Calculated properties

crystal  space group  case  theory  remark  ΔE_sub [eV]
cubic trilithium niobate (Li3NbO4)  I-43m  Hf incorporated on the Nb sublattice (Hf_Nb), 1 in 4  HSE06  doubtful: it includes the strain energy of another functional's geometry  1.75
cubic PdAl  P213  As incorporated on the Pd sublattice (As_Pd), 1 in 16  optB88-vdW  doubtful: it includes the strain energy of another functional's geometry  2.65
monoclinic PbAt2  C2/m  I incorporated on the At sublattice (I_At), 1 in 24  PET-MAD-S 1.6 (machine-learned potential)  doubtful: it includes the strain energy of another functional's geometry  -0.19
orthorhombic ordered Cd0.4Zn0.6O  Imm2  Ag incorporated on the Cd sublattice (Ag_Cd), 1 in 6  r²SCAN+D4  -  2.95
monoclinic Sc8Ru2Al  Cm  Zr incorporated on the Sc sublattice (Zr_Sc) (5-fold site), 1 in 24  PET-OMat-S (machine-learned potential)  -  0.40
trigonal GaAl2N2As  P3m1  Zn incorporated on the Al sublattice (Zn_Al) (site 3 of 4), 1 in 16  optB86b-vdW  doubtful: it includes the strain energy of another functional's geometry  0.98
delafossite silver indium oxide  R-3m  Hg incorporated on the In sublattice (Hg_In), 1 in 7  HSE06  -  5.21
fluorite-type PtSn2  -  Sb incorporated on the Pt sublattice (Sb_Pt), 1 in 8  MACE-MPA-0 (machine-learned potential)  -  2.45
tetragonal Hf4PdGa  P4/mcc  Ag incorporated on the Pd sublattice (Ag_Pd), 1 in 4  r2SCAN  -  1.73
hexagonal Ta3CN2  P-6m2  Si incorporated on the C sublattice (Si_C), 1 in 8  BLYP  doubtful: it includes the strain energy of another functional's geometry  3.85
rutile GeO2  P42/mnm  Zn substituting for Ge, 1 in 16  PBEsol  -  4.52
Sc3ZrCo8  R3m  Hf substituting for Sc (next to 12 Co, 1 Sc and 3 Zr), 1 in 9  SevenNet-l3i5 (machine-learned potential)  -  -0.03